Computed values

According to DFT (PBEsol), Cu2ZnAl2Se5 (copper zinc aluminum selenide) [No. 8] has a bulk modulus K of 71 GPa.
At the SevenNet-0 (machine-learned potential) level, MgGaAlSe2Te2 [No. 1] shows a bulk modulus K of 27 GPa.
At the PET-OMAD-S (machine-learned potential) level, Cu2HgBrCl2I [No. 1] shows a bulk modulus K of 20 GPa.
According to hybrid DFT (HSE06), intermetallic ScZrRuCo [No. 216] (remark: doubtful: a missing or small moment may come from starting with too little spin, or none) has a bulk modulus K of 164 GPa.
At the hybrid DFT (HSE06) level, Mg2ZnCdSe4 (magnesium zinc cadmium selenide) [No. 8] shows a bulk modulus K of 52 GPa.
At the DFT (PBEsol) level, ordered Ta0.5Nb0.5W [No. 10] shows a bulk modulus K of 257 GPa.
At the MACE-MPA-0 (machine-learned potential) level, intermetallic Ti2In [No. 194] shows a bulk modulus K of 116 GPa.
According to DFT (PBEsol), CoNi2InSb (cobalt nickel indium antimonide) [No. 156] has a bulk modulus K of 147 GPa.
According to hybrid DFT (HSE06), ZrAuIn [P63mc] has a bulk modulus K of 108 GPa.
At the PET-MAD-S 1.6 (machine-learned potential) level, Na5LiTePo2 [No. 44] shows a bulk modulus K of 18 GPa.
According to SevenNet-l3i5 (machine-learned potential), intermetallic YRhInAl4 [No. 123] has a bulk modulus K of 94 GPa.
At the DFT (PBEsol) level, Ti2V2CN3 [No. 44] shows a bulk modulus K of 310 GPa.
At the SevenNet-l3i5 (machine-learned potential) level, intermetallic V2Ir3Mg [No. 123] shows a bulk modulus K of 206 GPa.
According to hybrid DFT (HSE06), intermetallic Ta5Re [No. 123] has a bulk modulus K of 233 GPa.
As measured, MgY (Pm-3m) has a bulk modulus of 42 GPa (Voigt average from measured stiffnesses). At the DFT (PBEsol) level, CsCl-type MgY shows a bulk modulus K of 43 GPa.
At the SevenNet-l3i5 (machine-learned potential) level, AlGa3Sb3As [No. 6] shows a bulk modulus K of 41 GPa.